Calculated properties

Crystal, Symmetry, Theory, Remark, Result
Sc2GaAlN4, P3m1, PBEsol, -, hole mass (harmonic mean over directions) 3.176 m_e; shear modulus (Hill average) 62.86 GPa; Young's modulus (Hill average) 167.2 GPa; elastic constant C11 266.7 GPa; elastic constant C12 118.1 GPa
MgHgS2, R-3m, PBEsol+D3(BJ), -, hole mass (harmonic mean over directions) 1.015 m_e; elastic constant C11 58.25 GPa; elastic constant C12 30.80 GPa; elastic constant C13 36.95 GPa; elastic constant C33 217.5 GPa
HfZr3N4Se2, Cm, r2SCAN, -, hole mass (harmonic mean over directions) 0.433 m_e; highest zone-centre vibration of the computed cell 675.2 cm⁻¹; energy of mixing from Hf2N2Se and Zr2N2Se in the P-3m1 structure 0.365 meV/atom
LaGaSe2, Pm, mBEEF, -, hole mass (harmonic mean over directions) 0.346 m_e
Mg4GeSe2S3, Cm, HSE06, -, hole mass (harmonic mean over directions) 0.177 m_e; highest zone-centre vibration of the computed cell 284.8 cm⁻¹; energy of mixing from Mg4GeS5 and Mg4GeSe5 in the I4 structure 9.358 meV/atom
Na4Hg4TeSe3, No. 8, r2SCAN, -, hole mass (harmonic mean over directions) 0.595 m_e; highest zone-centre vibration of the computed cell 225.8 cm⁻¹; energy of mixing from NaHgSe and NaHgTe in the C2/m structure 3.079 meV/atom
GaB4P4Sb, I-4, MS-B86bl, -, hole mass (harmonic mean over directions) 0.381 m_e
half-Heusler HfRhBi, -, mTASK, -, hole mass (harmonic mean over directions) 0.181 m_e
K2Cd2OSe2, C2/m, r2SCAN, -, hole mass (harmonic mean over directions) 0.631 m_e; highest zone-centre vibration of the computed cell 580.1 cm⁻¹
KBiSTe, No. 160, r2SCAN, doubtful, hole mass (harmonic mean over directions) 2.177 m_e
In2AlGaS4, No. 5, r2SCAN, doubtful: this method may have relaxed the cell to another structure than the given one, hole mass (harmonic mean over directions) 0.828 m_e
Ba3SrSbBr5, Imm2, PBEsol, -, hole mass (harmonic mean over directions) 0.597 m_e; shear modulus (Hill average) 10.96 GPa; Young's modulus (Hill average) 28.39 GPa; highest zone-centre vibration of the computed cell 140.2 cm⁻¹; energy of mixing from Sr4SbBr5 and Ba4SbBr5 in the C2/m structure -10.65 meV/atom; Poisson's ratio (Hill average) 0.295
lithium aluminum disulfide (LiAlS2), No. 122, TASK, -, hole mass (harmonic mean over directions) 0.850 m_e
KZnSH, R-3m, PBEsol, -, hole mass (harmonic mean over directions) 0.699 m_e; shear modulus (Hill average) 22.80 GPa; Young's modulus (Hill average) 57.16 GPa; elastic constant C11 75.17 GPa; elastic constant C12 31.49 GPa
LuAlNb2O8, Cm, PBEsol, doubtful, hole mass (harmonic mean over directions) 4.625 m_e
Cs2Rb2Br3I, No. 65, AM05, doubtful, hole mass (harmonic mean over directions) 2.012 m_e
Mg2Sc2N2SO, No. 139, LDA, -, hole mass (harmonic mean over directions) 0.321 m_e
CaSr3S4, P4/mmm, LDA, -, hole mass (harmonic mean over directions) 0.481 m_e; shear modulus (Hill average) 38.25 GPa; Young's modulus (Hill average) 94.77 GPa; elastic constant C11 108.3 GPa; elastic constant C12 52.65 GPa
Sc3RbCu2O6, No. 12, AK13, doubtful, hole mass (harmonic mean over directions) 2.358 m_e
Fr2Ag3I2Br3, No. 12, r2SCAN, doubtful, hole mass (harmonic mean over directions) 1.836 m_e
Sn3SSe5, No. 156, rev-vdW-DF2, -, hole mass (harmonic mean over directions) 0.541 m_e; shear modulus (Hill average) 18.08 GPa; Young's modulus (Hill average) 45.85 GPa; elastic constant C11 97.92 GPa; elastic constant C12 27.48 GPa
LaPtSb, No. 216, LDA, -, hole mass (harmonic mean over directions) 0.086 m_e; shear modulus (Hill average) 33.43 GPa; Young's modulus (Hill average) 90.45 GPa; elastic constant C11 175.0 GPa; elastic constant C12 66.16 GPa
Mg2Cd4S3Se3, No. 8, HISS, doubtful, hole mass (harmonic mean over directions) 0.578 m_e
RbNaPdC2, No. 156, r2SCAN, doubtful, hole mass (harmonic mean over directions) 0.764 m_e